1. Fe-Co-Pt-Ni compound Fe₂CoPtNi₂ in P4mm: optB88-vdW density of states within about 0.2 eV of the Fermi energy 0.987 states/eV per atom, spin polarization around the Fermi energy -61.41 %, largest atomic spin magnetic moment 2.662 μB